First-principles data

## SrPb2Br5Cl [Cm]
PBEsol results
remark: without LO-TO splitting
highest phonon wavenumber at q = 0 (without LO–TO splitting): 183 1/cm

## HfPtPd2 [P4/mmm]
HSE12s results
lowest zone-centre optic mode frequency (negative when imaginary): 99.66 1/cm

## 2-MnP4 [P-1], -1% biaxial strain in the (010) plane
PBEsol results
remark: without LO-TO splitting
highest phonon wavenumber at q = 0 (without LO–TO splitting): 561 1/cm

## As2SSe2 [R-3m], -2.25% biaxial strain in the (0001) plane
rev-vdW-DF2 results
strain component in the direction normal to (0001): 2.299 %